Crystal	System	Method	Remark	Result
a-Ga-Zn-O (cation ratio Ga:Zn = 1:1)	Ga atom (bonded to 5 O; 3.48 Å from the defect) at an O vacancy (charge 0; the missing O was bonded to 3 Ga; nearest metals Ga at 1.5 Å, Ga at 1.7 Å, Ga at 2.7 Å, Zn at 3.1 Å and Zn at 3.2 Å)	LAK on r²SCAN geometries	such values missed their lab check; a learned potential made the glass	gallium-71 quadrupolar coupling C_Q 16.8 MHz
amorphous form of Ga2O3	Ga atom (bonded to 5 O; 3.30 Å from the defect) at interstitial H (charge -1; as a hydroxyl; nearest metals Ga at 2.5 Å, Ga at 2.5 Å, Ga at 2.8 Å, Ga at 3.0 Å and Ga at 3.0 Å)	LAK on r²SCAN geometries	such values missed their lab check; a learned potential made the glass; metals trap two of the electrons, and in HSE06 such forms are almost never as stable as charge +1; includes a lasting rearrangement of the glass	gallium-71 quadrupolar coupling C_Q -6.9 MHz
a-In-Ga-O (cation ratio In:Ga = 3:1)	Ga atom (bonded to 5 O; 2.67 Å from the defect) at interstitial H (charge +1; as a hydroxyl; nearest metals In at 2.4 Å, Ga at 2.7 Å, In at 2.7 Å, In at 2.8 Å and In at 2.9 Å)	LAK on r²SCAN geometries	such values missed their lab check; a learned potential made the glass; the sign means little, as η is near 1	gallium-71 quadrupolar coupling C_Q -7.9 MHz
amorphous InGaZnO4	Ga atom (bonded to 4 O; 3.13 Å from the defect) at an O vacancy holding one H (charge -1; as H on metal; the missing O was bonded to 2 In, 1 Ga and 1 Zn; nearest metals Zn at 1.6 Å, Ga at 2.2 Å, In at 2.4 Å, Ga at 3.1 Å and In at 3.3 Å)	r²SCAN	such values missed their lab check; a learned potential made the glass; metals trap two of the electrons, and in HSE06 such forms are almost never as stable as charge +1	gallium-71 quadrupolar coupling C_Q 18.7 MHz; η (EFG) 0.29